First-principles data

hexagonal Mn4GaC2As(11-20) surface (space group P-6m2, hexagonal), 7.3 Å film; DFT-LDA; net spin moment: 0.89 μ_B/atom